Calculated properties

crystal, case, functional, remark, result
vacancy on the C site near the SiO2-on-4H-SiC(1-100) interface, "interface 1, 2.0 Å deep in SiC (4H polytype), site with Si coordination number 4", HSE06, one site in one model; the defect moves or rebonds away from this site; this method missed its lab check, "Fermi-contact term A_iso for Si-29, atom of highest spin density, q = +1 -275.1 MHz"
Si vacancy near the SiO2/Si0.5Ge0.5(001) interface (Si0.5Ge0.5 strained to Si), "0.9 Å into the Si0.5Ge0.5 from interface 1, at a site bonded to 1 Ge + 2 O + 1 Si", HSE06, one site in one model; the defect moves or rebonds away from this site; this method missed its lab check, "Fermi-contact term A_iso for Si-29, atom of highest spin density, q = -1 -408.3 MHz"
"V_O–F complex near the interface of SiO2 with Si(001), model 3", "a-SiO2 side of interface 1, d = 5.6 Å", HSE06, one site in one model; this method missed its lab check, "Fermi-contact term A_iso for Si-29, atom of highest spin density, q = 0 -1344.7 MHz"
an O vacancy with added F near the interface of orthorhombic Hf0.5Zr0.5O2(100) on amorphous SiO2, 1.9 Å into the amorphous SiO2 from interface 1, HSE06, one site in one model; this method missed its lab check, "Fermi-contact term A_iso for Si-29, atom of highest spin density, q = 0 -1455.9 MHz"